Crystal, Space group, Theory, Bulk modulus B [GPa]
cubic ScMgIr2, Fm-3m, r2SCAN, 169
Sc3TiRh4SbTe3, P-43m, r2SCAN+rVV10, 132
CuSn4S8, F-43m, r2SCAN, 58
ThTaN3, Pnma, PBEsol, 166
CdBeSeS, Cc, r2SCAN+rVV10, 72
monoclinic NaCu2VO4, C2/c, r2SCAN, 34
cubic KCuGe, P213, r2SCAN, 41
Ge(SO3)(SeO3), P213, r2SCAN+rVV10, 73